DFT results

| compound | symmetry | theory | result | lab value |
|---|---|---|---|---|
| Au₂Be | I4/mmm, no. 139 | GGA-PBE | mass per unit volume 15.25 g/cm^3; formation energy with respect to competing phases -44 meV/atom; cohesive energy (E_coh) 3.41 eV atom⁻¹; electronic DOS g(EF) 0.25 per eV per atom | - |
| CsRuRhP₂ | I4̄m2, no. 119 | r²SCAN+rVV10 | mass per unit volume 5.98 g/cm^3; cohesive energy (E_coh) 4.92 eV atom⁻¹; electronic DOS g(EF) 0.273 per eV per atom | - |
| Ba2P7I | P21/m | r²SCAN+rVV10 | mass per unit volume 3.87 g/cm^3; formation energy with respect to competing phases -34 meV/atom; cohesive energy (E_coh) 3.95 eV atom⁻¹ | - |
| PbNiMnO₆ | P312, no. 149 | r²SCAN+U | mass per unit volume 7.30 g/cm^3 | - |
| NaMg₅O₅F | P4/mmm, no. 123 | r2SCAN meta-GGA | mass per unit volume 3.49 g/cm^3; cohesive energy (E_coh) 4.97 eV atom⁻¹ | - |
| KH₄F₅ | I4₁/a, no. 88 | r²SCAN+rVV10 | mass per unit volume 1.93 g/cm^3; formation energy with respect to competing phases -1 meV/atom; cohesive energy (E_coh) 3.50 eV atom⁻¹ | density = 1.7 g/cm³ (scheelite type, single crystal, X-ray density, single-crystal X-ray diffraction) |
| CaPbCl₆ | R3̄, no. 148 | r²SCAN+rVV10 | mass per unit volume 3.58 g/cm^3; cohesive energy (E_coh) 3.23 eV atom⁻¹ | - |
| C15 LuRh₂ | - | GGA-PBE | mass per unit volume 12.11 g/cm^3; formation energy with respect to competing phases -58 meV/atom; cohesive energy (E_coh) 5.94 eV atom⁻¹; electronic DOS g(EF) 0.56 per eV per atom | - |
| KTlF₂ | P2₁/m, no. 11 | r²SCAN+rVV10 | mass per unit volume 5.94 g/cm^3; cohesive energy (E_coh) 3.66 eV atom⁻¹ | - |
| Sc₂CF₂ | P3̄m1, no. 164 | r2SCAN meta-GGA | mass per unit volume 3.70 g/cm^3; formation energy with respect to competing phases -63 meV/atom; cohesive energy (E_coh) 6.18 eV atom⁻¹ | - |
| CsY₂CuO₄ | P6̄m2, no. 187 | r²SCAN+rVV10 | mass per unit volume 5.45 g/cm^3; formation energy with respect to competing phases 67 meV/atom; cohesive energy (E_coh) 5.92 eV atom⁻¹ | - |
| Mg₃Cu₅As₄ | Pm, no. 6 | GGA-PBE | mass per unit volume 5.74 g/cm^3; formation energy with respect to competing phases 22 meV/atom; cohesive energy (E_coh) 3.08 eV atom⁻¹; electronic DOS g(EF) 0.21 per eV per atom | - |
| Pd₃ThTe₄ | Pm3̄n, no. 223 | r²SCAN+rVV10 | mass per unit volume 8.43 g/cm^3; formation energy with respect to competing phases 126 meV/atom; cohesive energy (E_coh) 4.36 eV atom⁻¹; electronic DOS g(EF) 0.35 per eV per atom | - |
| NaCl-type ThSe | - | r2SCAN meta-GGA | mass per unit volume 9.84 g/cm^3; cohesive energy (E_coh) 5.95 eV atom⁻¹; electronic DOS g(EF) 0.718 per eV per atom | density = 10.18 g/cm³ (NaCl type, X-ray density, X-ray diffraction) |
| CoAl₃ | Pnma, no. 62 | r2SCAN meta-GGA | mass per unit volume 4.14 g/cm^3; formation energy with respect to competing phases 16 meV/atom; cohesive energy (E_coh) 4.23 eV atom⁻¹; electronic DOS g(EF) 0.24 per eV per atom | - |
| ScNi | Pm-3m | r2SCAN meta-GGA | mass per unit volume 5.53 g/cm^3; formation energy with respect to competing phases -48 meV/atom; cohesive energy (E_coh) 4.81 eV atom⁻¹; electronic DOS g(EF) 0.65 per eV per atom | - |